DFT results

[RPBE-D3//r²SCAN+rVV10] Mo(NMe2)4 adsorbed on dried amorphous SiO2, with strained, exposed Si and 1.4 free OH per nm², coverage 0.69 per nm², reacted: split into MoC6H18N3 (on O) and C2H6N (on Si), 1 Mo-N bond opened (remark: the same calculation in r2SCAN+rVV10 missed its lab check; one small patch, and a learned potential made the glass; the surface is metastable, as it has a lower form; other products may be lower): reactive adsorption energy relative to the gas-phase molecule (negative = exothermic) = -2.17 eV
[r²SCAN+rVV10] AlMe3 adsorbed on bare bixbyite In2O3(111), coverage 0.56 per nm², reacted: split into AlCH3 (on O) and C2H6 (unbound), 2 Al-C bonds opened and 1 C-C bond formed (remark: not checked against measurements; electrons probably enter the slab's conduction band, so it's sensitive to the cell and method; counts from the monomer, though the vapour can be largely dimers; other products may be lower): reactive adsorption energy relative to the gas-phase molecule (negative = exothermic) = -4.35 eV
[ωB97M-V//r²SCAN+rVV10] Br2 adsorbed on clean Si(100)-(2×2), primitive cell, buckled dimers, coverage 0.85 per nm², reacted: split into 2 × Br (on Si), 1 Br-Br bond opened (remark: the same calculation in r2SCAN+rVV10 missed its lab check): reactive adsorption energy relative to the gas-phase molecule (negative = exothermic) = -5.03 eV
[HSE06-D3//r²SCAN+rVV10] CF3COOH on amorphous HfO2 with 6.7 OH/nm², coverage 0.84 per nm², reacted: split into C2O2F3 (on Hf) and H (on O), 1 O-H bond opened (remark: not checked against measurements; one small patch, and a learned potential made the glass; other products may be lower): reactive adsorption energy relative to the gas-phase molecule (negative = exothermic) = -1.70 eV
[vdW-DF2] hexafluorobutadiene adsorbed on Ru(0001), with a quarter layer of O in hcp hollows (2×2), coverage 0.99 per nm², reacted: split into F (on Ru) and C4F5 (on O and Ru), 1 C-F bond opened (remark: not checked against measurements; other products may be lower): reactive adsorption energy relative to the gas-phase molecule (negative = exothermic) = -1.68 eV
[RPBE-D3//r²SCAN+rVV10] Si(nPr)Cl3 adsorbed on amorphous Al2O3 with 7.2 OH per nm², coverage 0.90 per nm², reacted: split into SiC3H7Cl2 (on O) and Cl (unbound), 1 Si-Cl bond opened (remark: not checked against measurements; one small patch, and a learned potential made the glass; the surface is metastable, as it has a lower form; other products may be lower): reactive adsorption energy relative to the gas-phase molecule (negative = exothermic) = -1.32 eV
[RPBE-D3//r²SCAN+rVV10] trimethyl(pyrrolidino)silane adsorbed on hydroxylated anatase TiO2(001), with 4.7 terminal OH per nm², coverage 0.78 per nm², reacted: SiC7H18N (with H from the surface, unbound) (remark: not checked against measurements; the real surface's reconstruction is left out; other products may be lower): reactive adsorption energy relative to the gas-phase molecule (negative = exothermic) = -1.53 eV
[r²SCAN+rVV10] XeF2 on O-terminated TiN(111), with 1 ML O in the next-layer N sites and 1/3 of the O atoms capped by H, coverage 1.08 per nm², reacted: split into Xe (unbound) and 2 × F (on Ti), 2 Xe-F bonds opened (remark: not checked against measurements; an idealized termination): reactive adsorption energy relative to the gas-phase molecule (negative = exothermic) = -6.87 eV
[r²SCAN+rVV10] β-phase Si3N4(0001) with 6.0 NH2 and 6.0 NH per square nanometre and HBr adsorbed on it, coverage 0.67 per nm², reacted: split into Br (unbound) and H (on N), 1 Br-H bond opened (remark: not checked against measurements; other products may be lower): reactive adsorption energy relative to the gas-phase molecule (negative = exothermic) = -1.22 eV
[ωB97M-V//r²SCAN+rVV10] Si2Cl6 adsorbed at the bare (-111) face of monoclinic ZrO2, coverage 0.75 per nm², reacted: split into Si2Cl4 (on O and Zr) and 2 × Cl (on Zr), 2 Si-Cl bonds opened (remark: not checked against measurements; other products may be lower): reactive adsorption energy relative to the gas-phase molecule (negative = exothermic) = -4.54 eV
[HSE06-D3//r²SCAN+rVV10] ZnMe2 adsorbed on Si0.5Ge0.5(100)-(2×1), with one H on each dimer atom, coverage 0.82 per nm², reacted: split into ZnCH3 (on Ge) and CH3 (on Si), 1 Zn-C bond opened (remark: not checked against measurements; one random arrangement of the alloy; other products may be lower): reactive adsorption energy relative to the gas-phase molecule (negative = exothermic) = -0.88 eV
[RPBE-D3//r²SCAN+rVV10] HCl adsorbed on bare wurtzite ZnO(10-10), coverage 0.75 per nm², reacted: split into Cl (on Zn) and H (on O), 1 Cl-H bond opened (remark: not checked against measurements): reactive adsorption energy relative to the gas-phase molecule (negative = exothermic) = -2.07 eV
[ωB97M-V//r²SCAN+rVV10] hexafluoroacetylacetone (enol) adsorbed on hydroxylated bixbyite Y2O3(111), with 3.1 bridging OH per nm², coverage 0.52 per nm², reacted: split into C5HO2F6 (on Y) and H (on O), 1 O-H bond opened (remark: not checked against measurements; other products may be lower): reactive adsorption energy relative to the gas-phase molecule (negative = exothermic) = -3.09 eV